Simulation summary

DFT-r2SCAN predicts that Sc2BiSe [R-3m] has a density of states within about 0.2 eV of the Fermi energy of 0.512 states/eV per atom and a mean Fermi speed of 4.411 10⁵ m/s.

DFT-HSE06 predicts that trigonal Cd₃MgS₃Se(112̄0) [P3m1] (4.1 Å thick film) has a calculated energy gap of 3.48 eV.

DFT-r2SCAN predicts that tetragonal NbScO₄ [I4₁/a] has a hole effective mass m_h* harmonically averaged over directions of 1.848 m_0 and a median ħω of optical transitions of 7.724 eV.

TM predicts that tellurium-site antimony (Sb_Te) (next to 1 Pt and 2 V) in a sheet of V₂PtTe₆ (1 out of 18) (remark: doubtful: it includes the strain energy of another functional's geometry) has a substitution energy of 0.88 eV.

rSCAN gives ZnAl4As4Se [R3m] a hole effective mass m_h* harmonically averaged over directions of 0.330 m_0.

DFT (LDA) predicts that selenium-site bromine (Br_Se) (site 1 of 3) in hexagonal SnCuLa₃Se₇ [P6₃] (1 out of 14) (remark: doubtful: the moment doesn't fit the electron count, so bands are partly filled on this k-mesh) has a total spin moment m_s of the cell of 0.667 μB and a maximum local spin moment of 0.217 μB.

SOGGA11 gives monoclinic V₂ZnMg₂O₈ [C2/m] (remark: doubtful) a CBM effective mass of 5.11 m_0.

DFT-r2SCAN predicts that a neutral ytterbium vacancy defect (Vac_Yb) (12-fold site) in tetragonal YbSi₃ [I4/mmm] (supercell size: 64 atoms, chemical potential limit: Yb-rich) has a defect formation energy of 3.09 eV.

DFT-r2SCAN gives copper-site manganese (Mn_Cu) in cubic Cu₂Ti₃O [P4₁32] (1 out of 8) (remark: doubtful: the cells may be in different spin or electronic states, so their differences needn't come from the stated change) a substitution energy of -0.14 eV.

DFT-r2SCAN gives palladium-site germanium (Ge_Pd) in δ-Al₃Pd₂ [P3̄m1] (5.56% Ge substitution) a density of states within about 0.4 eV of the Fermi energy of 0.203 states/eV per atom.

DFT-HSE06 gives Cd substituting for Ga in CaZn2GaSi [I-4m2] (1 in 5) a density of states within about 0.4 eV of the Fermi energy of 0.212 states/eV per atom.

DFT (LDA) predicts that tin-site arsenic (As_Sn) in monoclinic SnGe₆Si [Pm] (1 out of 4) has a calculated energy gap between occupied and unoccupied states of 0.000 eV.